DFT results

Calculations on a (001)-oriented monoclinic yttrium niobium oxide YNbO4 surface [P2/c] (10.5 Å film) with GGA-PBEsol yield a surface energy per unit area of 1.02 J/m2.

Calculations on a neutral oxygen vacancy defect (next to 1 Ga and 3 In) in hexagonal indium gallium aluminum oxide In2GaAlO6 [P-6m2] (30-atom cell) with HSE06@PBE yield a calculated largest spacing between adjacent energy levels near the Fermi level of 1.546 eV and a calculated occupied-unoccupied gap of 1.101 eV.

Calculations on phosphorus incorporated on the silicon sublattice (site 3 of 3) in rhombohedral CSi7 [R3] (1 in 28) with SevenNet-l3i5 (machine-learned potential) yield a substitution energy of -0.24 eV.

Calculations on F substituting for O in CsAuO [I4/mmm] (25% F) with HSE06@PBE yield a calculated occupied-unoccupied gap of 1.138 eV, a total spin moment m_s of the cell of 1 μ_B and a maximum site-projected spin moment of 0.164 μ_B.

With SevenNet-l3i5 (machine-learned potential), we obtain for a (101)-oriented TlSe-type InTe surface (5.5 Å film) a surface energy per unit area of 0.11 J/m2.

With r²SCAN, we obtain for the (010) surface of HfPt2Se5Te [Cm] (7.5 Å film) (remark: doubtful: it includes the strain energy of another functional's geometry) a surface energy per unit area of 0.85 J/m2.

With HSE06@PBE, we obtain for a (010)-oriented alpha-HGaO2 surface (7.4 Å film) a calculated direct band gap of 4.313 eV. Experiment gives HGaO2 (α, Pnma) an optical gap of 5.27 eV (direct allowed transition, sol-gel dip-coated film on quartz, UV-VIS absorption).

With HSEsol, we obtain for tetragonal Na4SrCaV8O24 [P422] a calculated E_gap of 4.34 eV.